Simulation summary

SevenNet-0 (machine-learned potential) gives Pb2SnO4 (Pnma) a cell volume per atom of 19 Å³ per atom.
PET-OMat-S (machine-learned potential) predicts that SnTe<sub>2</sub> (Pa-3, No. 205) ((111) biaxial strain, ε = +3%) has a cell volume per atom of 38 Å³ per atom.
DFT-LDA gives V<sub>2</sub>Hf<sub>2</sub>O<sub>7</sub> (C2/m, No. 12) (remark: doubtful: it includes the strain energy of another functional's geometry) a formation enthalpy of -3.0 eV per atom.
GLLB-SC predicts that tetragonal SrZrO3 (I4/mcm) (at 12 GPa) (remark: doubtful) has a directionally averaged hole effective mass (harmonic mean) of 0.962 m_0.